DFT results

Formula, Space group, Case, Theory, Result, measured
GdAsO4, Cmcm, -, DFT-PBE, largest atomic magnetic moment 6.79 μ_B; saturation magnetisation μ_0M_s 0.00 T; min(E_non-FM) − E_FM -1 meV per magnetic atom, -
Ag4NiO2F, R-3m, -, DFT-r2SCAN, enthalpy of formation -0.7 eV/atom, -
PbCrO3, Imma, -, r2SCAN+rVV10, cell volume per atom 11 Å3/atom, -
Na2Pt2In, C2/c, -, DFT-r2SCAN, net magnetization 0.0 Bohr magnetons per atom, -
KLiMn2O4, Immm, -, r2SCAN+U+rVV10, ρ 3.98 g/cm^3; energy relative to competing phases 110 meV per atom, -
IrGa3, P42/mnm, -, DFT-r2SCAN, calculated smallest direct gap 0.19 eV, -
IrSBr, F-43m, -, DFT-PBE, cell volume per atom 24 Å3/atom, -
VW(BO3)2, R-3, -, r2SCAN+U, largest atomic magnetic moment 1.66 μ_B; saturation magnetisation μ_0M_s 0.61 T; min(E_non-FM) − E_FM 6 meV per magnetic atom, -
Pt2TeCl4, Pm, start: r²SCAN, GW (G0W0@r2SCAN), calculated band gap E_g 2.8 eV, -
Rb2NiPdF6, P4/mmm, element: Pd, PBEsol+U+V (U and V by linear response), maximum local magnetic moment (PBEsol+U+V) 1.72 μ_B, -
MgAs2O4, P21, -, DFT-PBE, cell volume per atom 16 Å3/atom, -
ZnIn2Te4, Fd-3m, -, HSE06 with spin-orbit coupling, difference between the direct and fundamental band gaps (HSE06+SOC) 0.09 eV; E_g(HSE06) − E_g(HSE06+SOC) 0.32 eV, -
Mn2Hg15O3, C2/m, -, DFT-r2SCAN, ρ 11.92 g/cm^3; atomization energy per atom 1.57 eV/atom; DOS at the Fermi level 0.24 per eV per atom, -
Ba3Fe2O8, C2/m, -, r2SCAN+U, ρ 5.33 g/cm^3; energy relative to competing phases 106 meV per atom, -
Ru3Sn7, Im-3m, -, DFT-PBE, net magnetization 0.0 Bohr magnetons per atom, -
Ca5V4O9, I4/mmm, -, DFT-r2SCAN, maximum altermagnetic splitting ΔE_max 0.09 eV; average altermagnetic spin splitting 0.012 eV; energy gain of the most stable altermagnetic configuration over the lowest non-altermagnetic one 17.7 meV per magnetic atom, -
Ba2CaMoO6, I4/m, -, DFT-PBEsol, enthalpy of formation -2.8 eV/atom, -
RbInTe2, I4/mcm, -, DFT-PBE, cell volume per atom 39 Å3/atom, -
CsCu2Sb, Fd-3m, -, HSEsol, calculated band gap E_g 1.7 eV, -
RbTl5O3, P31m, -, r2SCAN+rVV10, ρ 9.07 g/cm^3; energy relative to competing phases -7 meV per atom; atomization energy per atom 3.18 eV/atom, -
Ag2Cr4O13, P1, -, r2SCAN+U, net magnetization 0.0 Bohr magnetons per atom, -
3R-WS2, R3m, -, DFT-HSE06, calculated smallest direct gap 2.30 eV, "smallest direct gap = 2.06 eV (3R, 77 K, A exciton transition energy, exciton binding not added)"
Na2MnH2O, Cc, transition: Néel, r2SCAN fit to orders, mean-field T_N from exchange constants fitted to magnetic orderings 1007 K; Weiss temperature θ from a fit to spin-configuration energies -1141 K; spin-wave bandwidth (total-energy mapping method) 105 meV; magnon velocity from energy mapping 40.8 km s⁻¹, -
half-Heusler MgAuSn, F-43m, -, DFT-r2SCAN, calculated band gap E_g 0.0 eV, -
CaO·H2O, Pnma, -, DFT-PBE, energy relative to competing phases 147 meV per atom, -
AgAuF4, I4/mcm, -, an optimally tuned hybrid (PBE-based), tuned SR EXX fraction 47.9 %; spread Ω of the Wannier function used in the optimal tuning 0.68 Å², -
N2S4O4, P1, -, PBE+D3, cell volume per atom 17 Å3/atom, -
Ra2AcNbO6, R-3, -, DFT-HSE06, cell volume per atom 17 Å3/atom, -
beta-NaVO3, -, -, DFT-r2SCAN, net magnetization 0.0 Bohr magnetons per atom, -
LiPtAu2O4, C2/m, -, DFT-r2SCAN, ρ 11.31 g/cm^3; DOS at the Fermi level 0.532 per eV per atom, -
Mn2GeO5, Pmmn, -, r2SCAN+U+rVV10, largest atomic magnetic moment 3.24 μ_B; saturation magnetisation μ_0M_s 0.00 T; min(E_non-FM) − E_FM -17 meV per magnetic atom, -
LaRu3Ge2, P6/mmm, -, DFT-r2SCAN, net magnetization 0.0 Bohr magnetons per atom, -